Calculated properties

DFT-PBEsol predicts that Y₃ScAl₄ in No. 123 (remark: without LO-TO splitting) has a highest zone-center phonon of 268 cm-1.